Calculations on SrAg3Cd2 (space group P6/mmm, hexagonal) with r2SCAN yield a field gradient Vzz (Sr) of 3.83 ×10²¹ V/m², a field gradient's asymmetry (Sr) of 0.00, a quadrupole coupling size (Sr) of 28.3 MHz, a highest NQR line (Sr) of 4.71 MHz, a field gradient Vzz (Ag) of 7.77 ×10²¹ V/m² and a field gradient's asymmetry (Ag) of 0.27.
With r2SCAN, we obtain for AgSc(SeO3)2 (space group Pnma, orthorhombic) a field gradient Vzz (Ag) of 2.29 ×10²¹ V/m², a field gradient's asymmetry (Ag) of 0.78, a field gradient Vzz (Sc) of -1.43 ×10²¹ V/m², a field gradient's asymmetry (Sc) of 0.02, a quadrupole coupling size (Sc) of 7.61 MHz and a highest NQR line (Sc) of 1.63 MHz.
With r2SCAN, we obtain for HfTi2Mn (space group Immm, orthorhombic) a field gradient Vzz (Hf) of -16.3 ×10²¹ V/m², a field gradient's asymmetry (Hf) of 0.20, a quadrupole coupling size (Hf) of 1330 MHz, a highest NQR line (Hf) of 284 MHz, a field gradient Vzz (Ti) of 3.25 ×10²¹ V/m² and a field gradient's asymmetry (Ti) of 0.06.
Calculations on SrPdAu11 (space group C2/m, monoclinic) with r2SCAN yield a field gradient Vzz (Sr) of 1.30 ×10²¹ V/m², a field gradient's asymmetry (Sr) of 0.99, a quadrupole coupling size (Sr) of 9.56 MHz, a highest NQR line (Sr) of 1.46 MHz, a field gradient Vzz (Pd) of 5.01 ×10²¹ V/m² and a field gradient's asymmetry (Pd) of 0.81.
Calculations on AgNiTe2 (space group R-3m, rhombohedral) with r2SCAN yield a field gradient Vzz (Ag) of -1.50 ×10²¹ V/m², a field gradient's asymmetry (Ag) of 0.00, a field gradient Vzz (Ni) of 0.70 ×10²¹ V/m², a field gradient's asymmetry (Ni) of 0.00, a quadrupole coupling size (Ni) of 2.74 MHz and a highest NQR line (Ni) of 1.37 MHz.
Calculations on ZrV8W3 (space group P3m1) with r2SCAN yield a field gradient Vzz (Zr) of 2.43 ×10²¹ V/m², a field gradient's asymmetry (Zr) of 0.00, a quadrupole coupling size (Zr) of 10.3 MHz and a highest NQR line (Zr) of 3.10 MHz.
With r2SCAN, we obtain for ZrSnO4 (space group I4_1/a, tetragonal) a field gradient Vzz (O) of 6.17 ×10²¹ V/m², a field gradient's asymmetry (O) of 0.31, a quadrupole coupling size (O) of 3.82 MHz and a highest NQR line (O) of 1.13 MHz.
Calculations on Y2Pt5Cu2Zn (space group P4/mbm, tetragonal) with r2SCAN yield a field gradient Vzz (Y) of -3.39 ×10²¹ V/m², a field gradient's asymmetry (Y) of 0.40, a field gradient Vzz (Cu) of -5.21 ×10²¹ V/m², a field gradient's asymmetry (Cu) of 0.63, a quadrupole coupling size (Cu) of 27.7 MHz and a highest NQR line (Cu) of 14.7 MHz.
Calculations on Y8CuAg2 (space group C2/m, monoclinic) with r2SCAN yield a field gradient Vzz (Cu) of 1.18 ×10²¹ V/m², a field gradient's asymmetry (Cu) of 0.07, a quadrupole coupling size (Cu) of 6.28 MHz, a highest NQR line (Cu) of 3.14 MHz, a field gradient Vzz (Ag) of -9.90 ×10²¹ V/m² and a field gradient's asymmetry (Ag) of 0.60.
With r²SCAN+U, we obtain for PbLaCoSbO6 (space group Pc, monoclinic) a field gradient Vzz (Co) of 9.21 ×10²¹ V/m², a field gradient's asymmetry (Co) of 0.13, a quadrupole coupling size (Co) of 93.5 MHz, a highest NQR line (Co) of 20.0 MHz, a field gradient Vzz (Sb) of -0.73 ×10²¹ V/m² and a field gradient's asymmetry (Sb) of 0.69.
Calculations on Ti4FeN2 (space group Cmcm, orthorhombic) with r2SCAN yield a field gradient Vzz (Fe) of 5.15 ×10²¹ V/m², a field gradient's asymmetry (Fe) of 0.95, a field gradient Vzz (N) of -0.25 ×10²¹ V/m², a field gradient's asymmetry (N) of 0.11, a quadrupole coupling size (N) of 0.121 MHz and a highest NQR line (N) of 0.094 MHz.
With r²SCAN+rVV10, we obtain for Cu2CdGeTe2Se2 (space group Fmm2) a field gradient Vzz (Cu) of 0.69 ×10²¹ V/m², a field gradient's asymmetry (Cu) of 0.31, a quadrupole coupling size (Cu) of 3.69 MHz, a highest NQR line (Cu) of 1.87 MHz, a field gradient Vzz (Cd) of 3.34 ×10²¹ V/m² and a field gradient's asymmetry (Cd) of 0.17.